DFT results

Within r²SCAN, a Ga atom (neighbours O at 1.81, 1.88, 1.90 and 1.91 Å; H at 2.17 Å; nearest metal Ga at 2.90 Å; 2.17 Å from the defect) at interstitial H (charge 0; as H on metal; nearest metals Ga at 2.1 Å, Ga at 2.2 Å, Ga at 2.9 Å, Ga at 2.9 Å and In at 3.1 Å) in a-In-Ga-O (cation ratio In:Ga = 1:5) (remark: a learned potential made the glass; the structure isn't a minimum in HSE06; this method's Ga and In couplings were 30 to 70% too small in two measured radicals; the isotropic part lacks core polarization; this form is never the stable one in HSE06) is found to have an isotropic hyperfine coupling a_iso of gallium-69 of -86.8 MHz, a principal ⁶⁹Ga hyperfine coupling constant of smallest magnitude of -79.2 MHz, a principal ⁶⁹Ga hyperfine coupling constant of intermediate magnitude of -89.5 MHz and a ⁶⁹Ga hyperfine principal value (largest in magnitude) of -91.8 MHz.
A Ga atom (neighbours O at 1.89, 1.94, 1.97 and 1.99 Å; H at 1.64 Å; nearest metal In at 2.97 Å; 1.64 Å from the defect) at an O vacancy holding one H (charge 0; as H on metal; the missing O was bonded to 2 In, 1 Ga and 1 Zn; nearest metals Ga at 2.1 Å, In at 2.2 Å, Zn at 2.3 Å, In at 2.3 Å and Zn at 3.3 Å) in InGaZnO4 with an amorphous structure was studied in r²SCAN (remark: not checked against measurements; a learned potential made the glass; the structure isn't a minimum in HSE06; it may ionize in a larger cell; this method's Ga and In couplings were 30 to 70% too small in two measured radicals; the isotropic part lacks core polarization; this form is never the stable one in HSE06), where its isotropic hyperfine coupling a_iso of gallium-69 equals 175 MHz, its principal ⁶⁹Ga hyperfine coupling constant of smallest magnitude equals 166 MHz, its principal ⁶⁹Ga hyperfine coupling constant of intermediate magnitude equals 167 MHz and its ⁶⁹Ga hyperfine principal value (largest in magnitude) equals 193 MHz.